Calculated properties

gaseous Sb(NMe2)3, name: tris(dimethylamido)antimony | binary-encounter-Bethe (BEB) theory on G0W0 levels//ωB97X-D3(BJ) (remark: not checked against measurements) | total electron-impact ionization cross section Q$_{ion}$(50 eV): 30.0 Å² | total electron-impact ionization cross section Q$_{ion}$(70 eV): 31.3 Å² | total electron-impact ionization cross section Q$_{ion}$(100 eV): 30.1 Å² | total electron-impact ionization cross section Q$_{ion}$(200 eV): 23.5 Å² | total electron-impact ionization cross section Q$_{ion}$(500 eV): 13.6 Å² | total electron-impact ionization cross section Q$_{ion}$(1000 eV): 8.21 Å²
amorphous InGaZnO_x (In/Ga/Zn molar ratio 1/1/2), Ga atom (bonded to 4 O; 3.87 Å from the defect) at interstitial H (charge -1; as a hydroxyl; nearest metals Zn at 2.5 Å, Ga at 2.5 Å, Zn at 2.6 Å, Ga at 2.7 Å and Zn at 2.8 Å) | HSE06 on r2SCAN geometries (remark: such values missed their lab check; a learned potential made the glass; metals trap two of the electrons, and in HSE06 such forms are almost never as stable as charge +1; includes a lasting rearrangement of the glass; the sign means little, as η is near 1) | ⁷¹Ga NMR quadrupolar coupling parameter C_Q: -8.6 MHz